DFT results

ScBiSbInO6 in R3, at 8 GPa by DFT-HSE06 => calculated energy gap 3.7 eV
InNa2AsIBr5 in P1 by DFT-r2SCAN => calculated Eg (direct) 1.479 eV
yttrium scandium aluminum nitride YScAl2N4 in R3m, -2.4% (10-10) biaxial strain by SevenNet-0 (machine-learned potential) => E(ε) − E(0) 9.747 meV atom⁻¹, mean biaxial stress (tension positive) -6.689 GPa
TiVW in P3m1 by MACE-MPA-0 (machine-learned potential) => isotropic shear modulus μ (Hill approximation) 50.39 GPa, polycrystalline Young's modulus (Hill) 138.0 GPa, elastic stiffness coefficient c11 230.8 GPa, elastic stiffness coefficient c12 140.7 GPa, elastic stiffness coefficient c13 146.4 GPa, elastic stiffness coefficient c33 264.2 GPa
TaNbWAg3 in Pm by DFT-HSE06 => density of states N(E) averaged over approximately EF ± 0.2 eV 0.683 states/eV per atom
Al3PSb2 in P3m1, under 3 GPa by LDA+SOC (remark: doubtful: the gap is so narrow that the bands may be crossed or inverted) => calculated energy gap 0.1 eV
barium bismuth tantalum oxide Ba4BiTaO8 in Cmmm by DFT-PBEsol => softest optical mode frequency at q = 0 (negative if unstable) -109.5 cm⁻¹, relative permittivity εr (electronic contribution, averaged over directions) 5.010, long-wavelength refractive index n∞ averaged over polarisation directions 2.238
CaCu4Bi2 in R-3m by DFT-PBEsol (remark: without LO-TO splitting) => ω_max(Γ) 179 cm⁻¹